1. tetragonal Ni₈Co₄Y (I4/mmm): DFT (r2SCAN) density 8.52 g/cm³, energy above competing phases 61 meV/atom, cohesive energy 4.72 eV/atom, states at Fermi level 0.87 per eV per atom
2. tetragonal Al₅PtCo₂La (I4mm): DFT (r2SCAN) volume 16 Å³ per atom
3. tetragonal V₂Ba₃O₅I₂ (I4/mmm): r2SCAN+rVV10 largest atomic moment 1.35 μB, magnetisation 0.00 T
4. orthorhombic NpRaO₃ (Imma): DFT (PBE) largest atomic moment 2.59 μB, magnetisation 0.40 T, size of the spin polarisation at Fermi level 100 %, lead of parallel spins over the best other order 28 meV per magnetic atom
5. rhombohedral TiCl₃ (titanium trichloride) (R3̄c): r2SCAN+rVV10 density 2.92 g/cm³, energy above competing phases 58 meV/atom, cohesive energy 4.14 eV/atom [experimental value: TiCl3 (hexagonal): density 2.64 g/cm³ (298 K); TiCl3 (phase not stated): cohesive energy 3.93 eV per atom (heats of formation)]
6. alpha-lithium gallate: DFT (PBE) density 4.92 g/cm³, energy above competing phases 71 meV/atom, cohesive energy 4.57 eV/atom [experimental value: LiGaO2 (orthorhombic, Pna21): density 4.175 g/cm³]
7. cadmium silicon phosphide chalcopyrite: DFT (PBE) density 3.88 g/cm³, energy above competing phases -82 meV/atom, cohesive energy 3.29 eV/atom [experimental value: density 4 g/cm³ (chalcopyrite)]
8. tetragonal MnLiK₂F₆ (I4/mmm): r2SCAN+U bulk modulus 52 GPa
9. rhombohedral Au₃NaRb₂As₂ (R3m): r2SCAN+rVV10 shear modulus 9 GPa, Young's modulus 25 GPa
10. cubic RaLiI₃ (Pm3̄m): r2SCAN+rVV10 volume 36 Å³ per atom
11. monoclinic CrGaO₃ (P2/m): a learned potential, on a structure that the potential relaxed and DFT didn't volume by a learned potential, on a structure that it relaxed and DFT didn't 11.23 Å³ per atom, formation energy by a learned potential, on a structure that it relaxed and DFT didn't -2.255 eV per atom, energy above rivals by a learned potential, on a structure that it relaxed and DFT didn't 43 meV per atom
12. cinnabar-type mercury selenide (P3₁21): DFT (r2SCAN) net magnetic moment 0.0 μB per atom
13. 2H-niobium diselenide (P6₃/mmc): optB86b-vdW density 6.28 g/cm³, states at Fermi level 1.014 per eV per atom [experimental value: density 6.3 g/cm³ (2H)]
14. rhombohedral ZrBr₂ (zirconium dibromide) (R3m): optB86b-vdW formation energy -1.4 eV per atom [experimental value: ZrBr2 (phase not stated): formation enthalpy -96.7 kcal/mol, or -1.4 eV/atom (298 K)]
15. hexagonal AlBe₂ (P6₃/mmc): DFT (r2SCAN) net magnetic moment 0.0 μB per atom
16. rhombohedral MnGeTe₃ (R3̄): DFT (r2SCAN) largest atomic moment 4.18 μB, magnetisation 0.31 T, size of the spin polarisation at Fermi level 100 %, lead of parallel spins over the best other order 37 meV per magnetic atom
17. monoclinic Ir₂SnS₃ (P2₁): r2SCAN+rVV10 shear modulus 89 GPa, Young's modulus 227 GPa
18. orthorhombic InPb₂CsO₆ (Cmcm): r2SCAN+rVV10 formation energy -1.4 eV per atom
19. tetragonal RhTi₂ (I4/mmm): DFT (PBE) formation energy -0.6 eV per atom
20. half-Heusler MgNaP (F4̄3m): r2SCANh theoretical least direct gap 2.65 eV, density 2.06 g/cm³, energy above competing phases 94 meV/atom
21. rhombohedral TbRbSe₂ (R3̄m): r2SCAN+rVV10 density 5.50 g/cm³, energy above competing phases -191 meV/atom
22. cubic MnF₂ (manganese(II) fluoride) (Pa3̄): r2SCAN+U formation energy -2.9 eV per atom [experimental value: MnF2 (P42/mnm): formation enthalpy -190 kcal/mol (298 K)]
23. tetragonal BePt₂ (I4/mmm): DFT (r2SCAN) shear modulus 85.7 GPa, Young's modulus 230 GPa
24. orthorhombic SnGaPd₄Ba₂ (Pnnm): r2SCAN+rVV10 net magnetic moment 0.0 μB per atom